MACE-MPA-0 (machine-learned potential) predicts that a neutral vacant Mo site (Va$_\text{Mo}$) (next to 2 Ir, 10 Mo and 2 Pt) in Mo$_{12}$Ir$_2$PtAl (space group Pmm2) (32-atom cell, from the pure elements) has a ΔE$_f$ of 2.0 eV.